When Sn_Nb in A15 niobium-germanium (1 in 24) is calculated with SCAN+rVV10, the DOS within ~0.4 eV of EF is 0.796 states/eV per atom.
We ran DFT (LDA) on a (110) slab of CaYAuSn (F-43m, cubic) (10.3 Å film) and found that its work function Φ is 3.6 eV.
When a (001) slab of silver tellurite (P21/c, monoclinic) (7.2 Å film) is calculated with hybrid DFT (HSE06), the E_vac − E_CBM is 2.8 eV.
We ran HSEsol on Ti2Pd3 (C2/m, monoclinic) and found that its DOS within ~0.4 eV of EF is 0.479 states/eV per atom.
When V_Sr[0] (site 1 of 2) in Sr3ZrFe2O9 (P-3m1, trigonal) (45-atom cell) is calculated with r2SCAN+rVV10, the DOS within ~0.4 eV of EF is 0.155 states/eV per atom, the degree of spin polarisation around EF is 53.03 %, the total spin moment ms of the cell is 22 μ_B and the highest spin magnetic moment among all atomic sites is 3.118 μ_B.
When W_Ge in Hf2Ge (I4/mcm, tetragonal) (1 in 8) is calculated with PET-OMAD-S (machine-learned potential), the substitutional energy is 3.2 eV.
When Zr2TaNb2Fe (C2/m, monoclinic) is calculated with hybrid DFT (HSE06), the DOS within ~0.4 eV of EF is 0.576 states/eV per atom.
We ran WC on the (100) surface of SiGe (Pnnm) (11.1 Å film, hydrogen-capped) (remark: doubtful: it includes the strain energy of another functional's geometry) and found that its E_surf with the bulk solid and H2 molecules as reference states is 0.545 J m-2.